We ran r2SCAN meta-GGA on orthorhombic GaZnNi (Pmmm) and found that its DOS within ~0.4 eV of EF is 0.358 states/eV per atom. When a N_O center (next to 2 Ta) in tetragonal RuTaBa₂O₆ (P4/mmm) (1-in-24 replacement) is calculated with optB86b-vdW, the DOS within ~0.4 eV of EF is 0.350 states/eV per atom, the total spin magnetic moment of the cell is 0.001 μB and the max. atomic spin moment ms is 0.000 μB.